Simulation summary

At the SOGGA11 level, NaAg3HfS4 (P-43m) shows a formation energy of -0.83 eV per atom.